rev-vdW-DF2 run on (101)-oriented alpha-cristobalite SiO2 with 4.9 Q3 Si-OH surface sites per nm², band of the antisymmetric deformation of SiH3 bonded to O (2 modes per cell) at the reacting site before the step O-SiH3* + H2O → O-SiH2(OH)* + H2 (earlier: SiH3(NiPr2) binds at O-H and loses NiPr2 as HNiPr2), in-plane cell area of 1.6 nm² (remark: not checked against measurements) finished: infrared intensity I⊥ (per cell, field perpendicular to the surface plane) = 16 km/mol
PBEsol run on H-terminated Si(100)-(2×1) (one H per dimer atom), band of the rock of CH3 bonded to Si (mixed with the antisymmetric Si-C stretch of CH3 bonded to Si; the 2nd highest in wavenumber of 3 such; 2 modes per cell) at the reacting site after the step Si-H* + SiMe3Cl → Si-SiMe3* + HCl, in-plane cell area of 1.2 nm² (remark: not checked against measurements; the product may have lower forms; rough, from few k-points) finished: in-plane infrared intensity Ix + Iy per cell = 7.7 km/mol